Computed values

| compound | space group | case | method | remark | result |
|---|---|---|---|---|---|
| SrCuZnF<sub>7</sub> | Pnma | - | r2SCAN meta-GGA | - | density ρ 4.65 g/cm3; energy relative to competing phases -8 meV per atom; energy of cohesion 4.05 eV per atom |
| PtWO<sub>4</sub> | Cmmm | - | HSE06 hybrid DFT | - | computed E<sub>gap</sub> 0.6 eV |
| K<sub>3</sub>MnGa<sub>2</sub>O<sub>6</sub>(OH)<sub>4</sub> | P1 | - | HSE06 hybrid DFT | - | computed direct band gap 2.07 eV; computed SOC-corrected band gap 1.97 eV |
| MoReC | P63mc | - | r2SCAN meta-GGA | - | formation energy per atom 0.0 eV per atom |
| TiSeF8 | P-1 | - | r2SCAN+rVV10 | - | volume per atom 14 Å^3/atom |
| MnTiIrO6 | Cmm2 | - | r2SCAN+U | the magnetic order is undecided | net magnetic moment μ 0.2 μ_B/atom |
| Al<sub>2</sub>VSe<sub>4</sub> | P-3m1 | double counting: following, bands: r2scan, kelvin: 600 | r2SCAN+DMFT at 600 K, paramagnetic | - | paramagnetic DFT+DMFT gap 2.0 eV; largest long-time local moment (z component, paramagnetic DMFT) 2.97 μ_B; highest DMFT-calculated instantaneous local moment along the quantization axis 3.09 μ_B |
| La<sub>2</sub>ScO<sub>4</sub> | I4/mmm | without spin polarization | r2SCAN meta-GGA | - | density ρ 6.26 g/cm3; energy of cohesion 6.80 eV per atom; density of states at the Fermi level 0.214 per eV per atom |
| GaMoO<sub>2</sub> | P2<sub>1</sub>/m | - | r2SCAN meta-GGA | - | density ρ 6.71 g/cm3; energy relative to competing phases 180 meV per atom; energy of cohesion 5.07 eV per atom; density of states at the Fermi level 0.25 per eV per atom |
| MnCr<sub>2</sub>VTe<sub>6</sub> | R-3 | - | r2SCAN meta-GGA | - | density ρ 6.21 g/cm3; energy relative to competing phases 31 meV per atom; energy of cohesion 3.34 eV per atom; density of states at the Fermi level 0.46 per eV per atom |
| NiRh2Pd2CdZn4 | P4/mmm | - | r2SCAN meta-GGA | - | density ρ 10.25 g/cm3; energy relative to competing phases 13 meV per atom; energy of cohesion 3.52 eV per atom; density of states at the Fermi level 0.28 per eV per atom |
| CrFe<sub>3</sub>As<sub>3</sub> | P2<sub>1</sub>/m | - | r2SCAN+rVV10 | the magnetic order is undecided | largest local moment 3.10 μ_B; μ<sub>0M</sub> 1.24 T; magnitude of the spin polarisation P at the Fermi energy 5 %; energetic preference for ferromagnetism over the lowest-lying alternative ordering 3 meV per magnetic atom |
| ScAl<sub>3</sub>C<sub>3</sub> | Pnma | start: r²SCAN | GW (G0W0 from r2SCAN) | - | computed E<sub>gap</sub> 1.1 eV |
| Bi<sub>2</sub>Ni<sub>2</sub>O<sub>5</sub> | P2<sub>1</sub>2<sub>1</sub>2 | - | r2SCAN+U+rVV10 | - | net magnetic moment μ 0.0 μ_B/atom |
| ZrTi<sub>3</sub>Cr<sub>2</sub>Mn<sub>3</sub>Fe<sub>3</sub> | P3m1 | (20-21) surface plane | r2SCAN meta-GGA | - | surface energy per unit area 2.3 J/m2 |
| Na<sub>4</sub>Li<sub>2</sub>ZrTi<sub>3</sub>Te<sub>9</sub> | P3m1 | - | r2SCAN meta-GGA | - | density ρ 4.87 g/cm3; energy relative to competing phases 60 meV per atom; energy of cohesion 3.50 eV per atom; density of states at the Fermi level 0.39 per eV per atom |
| PtTi<sub>2</sub>O<sub>6</sub> | Pbcn | - | r2SCAN meta-GGA | - | density ρ 6.84 g/cm3; energy relative to competing phases 33 meV per atom; energy of cohesion 5.96 eV per atom |
| Ni<sub>2</sub>OH<sub>2</sub> | P1 | - | r2SCAN+rVV10 | the magnetic order is undecided | net magnetic moment μ 0.3 μ_B/atom |
| Fe2AlB2 | P4/mbm | - | r2SCAN meta-GGA | - | density ρ 6.05 g/cm3; energy relative to competing phases 23 meV per atom; energy of cohesion 5.36 eV per atom; density of states at the Fermi level 0.10 per eV per atom |
| Sr<sub>3</sub>AlWN<sub>5</sub> | P2<sub>1</sub>/c | - | r2SCAN meta-GGA | - | density ρ 5.60 g/cm3; energy of cohesion 5.33 eV per atom |
| In<sub>6</sub>B | Imm2 | - | r2SCAN meta-GGA | - | density ρ 6.92 g/cm3; energy of cohesion 2.86 eV per atom; density of states at the Fermi level 0.39 per eV per atom |
| ScTi3Sb4 | C2/m | - | r2SCAN+rVV10 | the magnetic order is undecided | largest local moment 0.21 μ_B; μ<sub>0M</sub> 0.00 T; magnitude of the spin polarisation P at the Fermi energy 0.00 %; energetic preference for ferromagnetism over the lowest-lying alternative ordering 0.0 meV per magnetic atom |
| NbNi<sub>3</sub>Se<sub>5</sub> | P2<sub>1</sub>/m | - | r2SCAN+rVV10 | - | volume per atom 18 Å^3/atom |
| Ba<sub>2</sub>LuO<sub>5</sub> | P-1 | - | r2SCAN meta-GGA | - | computed E<sub>gap</sub> 0.4 eV |